formula, space group, case, method, remark, result
Mo3Al, Pm-3n, "Bi on Al's site, rich limits set by the pure elements or spontaneous vacancies, ignoring other compounds", RPBE on r²SCAN geometries, not checked against measurements, "solution energy (Mo-rich, Bi from bulk Bi) 2.03 eV; solution energy (Al-rich, Bi from bulk Bi) 2.95 eV"
tantalum(IV) carbide, "Fm3̄m, no. 225", "interstitial phosphorus atom (Pᵢ), lowest-energy site, kick-out configuration with P on the C site, P coordinated by 1 C, host C displaced from lattice sites, P referenced to P2 gas", PBEsol on rescaled r²SCAN geometries, "not checked against measurements; the small cell strains the interstitial, raising its energy", solution energy (without zero-point energy) 5.83 eV; solution energy (with zero-point energy from r2SCAN) 5.89 eV
zirconium(IV) carbide, "Fm3̄m, no. 225", "palladium at the zirconium position (Pd_Zr), rich limits from the elemental reference phases or the onset of spontaneous vacancy formation, neglecting secondary compound phases", optB86b-vdW on r²SCAN geometries, not checked against measurements, "solution energy (Zr-rich, Pd from bulk Pd) 4.57 eV; solution energy (C-rich, Pd from bulk Pd) 3.39 eV"
ditantalum carbide, "P3̄m1, no. 164", "titanium at the tantalum position (Ti_Ta), rich limits from the elemental reference phases or the onset of spontaneous vacancy formation, neglecting secondary compound phases", PBEsol on r²SCAN geometries, not checked against measurements, "solution energy (Ta-rich, Ti from bulk Ti) -0.10 eV; solution energy (C-rich, Ti from bulk Ti) -1.10 eV"
zirconium boride, "P6/mmm, no. 191", interstitial vanadium atom, r²SCAN, not checked against measurements; may not be converged with the cell's size, solution energy (against bulk V) 9.97 eV
niobium(III) nitride, "P6̄m2, no. 187", interstitial lithium atom (Liᵢ), PBEsol on r²SCAN geometries, not checked against measurements, solution energy (against bulk Li) 2.66 eV
V2AlC, P63/mmc, Ge on C's site, RPBE on r²SCAN geometries, not checked against measurements, solution energy (against bulk Ge and diamond) 4.84 eV
an extra W atom in amorphous HfO2, -, "charge +3, Fermi level at mid-gap, mean over cells' lowest sites", DD-PBE0 on r²SCAN geometries, not checked against measurements; a learned potential made the glass, solution energy (against a free W atom) -6.10 eV
titanium, "P6₃/mmc, no. 194", substitutional lithium impurity (Li_Ti), r²SCAN, not checked against measurements, solution energy (against bulk Li) 0.99 eV
titanium aluminum carbide Ti₂AlC, "P6₃/mmc, no. 194", "Cl bound to the C vacancy, Cl coordinated by 6 Ti, vacancy formation energy included, Cl referenced to Cl₂ gas and removed C to elemental C", r²SCAN+rVV10 on rescaled r²SCAN geometries, not checked against measurements, solution energy (without zero-point energy) 1.46 eV; solution energy (with zero-point energy from r2SCAN) 1.51 eV
extra Be atom in porous organosilicate glass (SiCOH) with two methyl groups to three Si, -, "in the 0 charge state, mean over the most stable site of each cell", PBEsol on r²SCAN geometries, not checked against measurements; the glass is a bond-switching model, solution energy (against bulk Be) 0.59 eV; solution energy (against a free Be atom) -3.39 eV
titanium tantalum nitride TiTaN₂, "I4₁/amd, no. 141", "interstitial sodium atom (Naᵢ), ordered alloy", r²SCAN, not checked against measurements; it pushes an atom of Ti off its site, solution energy (against bulk Na) 8.18 eV
TiSi₂O₆ (amorphous), -, "one Ne atom, min.-energy site, 1 cell, d(center–nearest atom) = 3.02 Å in pristine glass, min. contact d(Ne···O) = 3.02 Å", r²SCAN+rVV10, not checked against measurements; a learned potential made the glass, "solution energy (from the free gas, negative if bound) -0.16 eV; zero-point correction to the solution energy 0.01 eV"
TaN, P-62m, "Ir on Ta's site, the lowest of the inequivalent sites, rich limits set by the pure elements or spontaneous vacancies, ignoring other compounds", r²SCAN, not checked against measurements; may not be converged with the cell's size, "solution energy (Ta-rich, Ir from bulk Ir) 3.95 eV; solution energy (N-rich, Ir from bulk Ir) 1.25 eV"
dititanium nitride, "P4₂/mnm, no. 136", indium at the titanium position (In_Ti), optB86b-vdW on r²SCAN geometries, not checked against measurements, solution energy (against bulk In and bulk Ti) 3.93 eV
interstitial Bi in amorphous NbN, -, "optimized from starting points in the largest free-volume pockets, avg. over sites", PBEsol on r²SCAN geometries, not checked against measurements; a learned potential made the glass; the glass settled further at some sites, solution energy (against bulk Bi) 2.22 eV
elemental tantalum, "Im3̄m, no. 229", "interstitial phosphorus atom (Pᵢ), ground-state configuration, P adjacent to 6 Ta, P2 gas as the P reservoir", PBEsol on rescaled r²SCAN geometries, not checked against measurements, solution energy (without zero-point energy) -0.63 eV; solution energy (with zero-point energy from r2SCAN) -0.57 eV
tantalum heminitride, "P3̄1m, no. 162", "indium at the tantalum position (In_Ta), rich limits from the elemental reference phases or the onset of spontaneous vacancy formation, neglecting secondary compound phases", PBEsol on r²SCAN geometries, not checked against measurements, "solution energy (Ta-rich, In from bulk In) 3.30 eV; solution energy (N-rich, In from bulk In) 1.71 eV"
Ni2Si, Pnma, Be on Si's site, PBEsol on r²SCAN geometries, not checked against measurements, solution energy (against bulk Be and bulk Si) 0.56 eV
interstitial Ge in amorphous Ti₃₇Al₂₇C₃₆, -, "optimized from starting points in the largest free-volume pockets, avg. over sites", RPBE on r²SCAN geometries, "not checked against measurements; a learned potential made the glass; an estimate, as the glass settled further at some sites", solution energy (against bulk Ge) 0.60 eV
moly disilicide, "I4/mmm, no. 139", "interstitial fluorine atom (Fᵢ), lowest-energy site, F referenced to gas-phase F₂", PBEsol on rescaled r²SCAN geometries, not checked against measurements, solution energy (without zero-point energy) 2.53 eV; solution energy (with zero-point energy from r2SCAN) 2.57 eV
IrSi, Pnma, Bi on Si's site, RPBE on r²SCAN geometries, not checked against measurements, solution energy (against bulk Bi and bulk Si) 2.82 eV
amorphous SiOₓ with x = 1.75 (modelled as Si40O70), -, "one HF molecule, at one cell's lowest site, centred 2.54 Å from the nearest atom of the undisturbed glass, closest contact H to O 1.63 Å", r²SCAN+rVV10, not checked against measurements; the glass is a bond-switching model, "solution energy (from the free gas, negative if bound) -0.56 eV; zero-point correction to the solution energy 0.08 eV"
interstitial Co in amorphous Na₂Si₂O₅, -, "in the 0 charge state, mean over the most stable site of each cell", r²SCAN+rVV10 on r²SCAN geometries, not checked against measurements; a learned potential made the glass, solution energy (against bulk Co) 2.73 eV; solution energy (against a free Co atom) -2.16 eV
HfC, Fm-3m, interstitial Pd, RPBE on r²SCAN geometries, not checked against measurements; it pushes an atom of C off its site, solution energy (against bulk Pd) 6.71 eV
scandium trialuminide, "Pm3̄m, no. 221", beryllium at the aluminum position (Be_Al), r²SCAN, not checked against measurements, solution energy (against bulk Be and bulk Al) 0.72 eV
ZrO₂ (amorphous), -, "one triplet O2 molecule, lowest-energy site in one cell, centered 2.18 Å from the nearest atom of the pristine glass, shortest O–O contact 2.39 Å", PBE0-D3(BJ) on r²SCAN+rVV10 geometries, not checked against measurements; a learned potential made the glass; the search can miss sites where the gas takes an electron or reacts, "solution energy (from the free gas, negative if bound) 1.10 eV"
gold dialuminide, "Fm3̄m, no. 225", iridium at the aluminum position (Ir_Al), r²SCAN, not checked against measurements, solution energy (against bulk Ir and bulk Al) 1.72 eV
GeS₂ (amorphous), -, "one HCl molecule, min.-energy site, 1 cell, d(center–nearest atom) = 3.38 Å in pristine glass, min. contact d(H···S) = 2.23 Å", rev-vdW-DF2 on r²SCAN+rVV10 geometries, "not checked against measurements; a learned potential made the glass; for the intact gas, which may also react with the glass", "solution energy (from the free gas, negative if bound) -0.45 eV"
aluminium, "Fm3̄m, no. 225", substitutional beryllium impurity (Be_Al), PBEsol on r²SCAN geometries, not checked against measurements, solution energy (against bulk Be) 0.67 eV
titanium disilicide, "Cmcm, no. 63", interstitial zinc atom (Znᵢ), r²SCAN, not checked against measurements, solution energy (against bulk Zn) 3.58 eV
tantalum diboride, "P6/mmm, no. 191", interstitial niobium atom (Nbᵢ), r²SCAN, not checked against measurements; the ideal crystal is unstable in this method; it pushes an atom of Ta off its site, solution energy (against bulk Nb) 11.06 eV